[PBEsol] monoclinic AgPdZnSi2 (space group #5): volume = 17 Å³/atom
[r2SCAN] tetragonal Mg3SnSe4 (space group #121), (1 0 0) slab, 15.4 Å film: work function = 5.5 eV